First-principles data

Task: estimate the PBEsol result for HfNb4Ta (P4/mmm).
Answer: logarithmic average phonon frequency ω_log 12.3 meV, London magnetic penetration depth of the defect-free crystal 49 nm, superconducting coherence length in the clean limit 10 nm, superconducting gap variation over the Fermi surface 23 % and λ⟨ω²⟩ 359 meV²

Task: estimate the r2SCAN result for Nb3SeZr2 (P4/nmm).
Answer: logarithmic average phonon frequency ω_log 11.6 meV, λL (clean limit, r2SCAN) 69 nm, intrinsic coherence length ξ0 from r²SCAN 16 nm, spread of SC gap Δ(k) over the FS, r2SCAN 35 % and twice the first moment of the Eliashberg function α²F(ω) in r2SCAN 266 meV²